PBEsol gives N interstitial in an a-HfO2/a-SiO2 stack sandwiched between TiN(001) electrodes, with an excess of 1.7 O atoms per nm² (in the electrode's outer plane at interface 2 (with the amorphous SiO2), 8.6×10¹³ per cm²) (remark: one site in one model; only its sign was checked against measurements) an electron Schottky barrier shift (positive if the effective work function rises) of 0.04 eV.